DFT results

transition-state theory on rev-vdW-DF2//r2SCAN+rVV10 run on dried amorphous SiO2, with strained, exposed Si and 1.4 free OH per nm², reaction [C6H5N]H* + MoCl5 → [C6H5N]MoCl4* + HCl at a full inhibitor layer of aniline (bound by aniline → C6H6N* + H*; 1.4 per nm²), less one molecule per cell,, 1.45 nm² cell, gas at 10 Pa (remark: not checked against measurements; one patch of a glass that a learned potential made; the slab has a lower form; with estimated vibrations) finished: log10(k/s⁻¹) from the adsorbed state at 400 °C = 0.1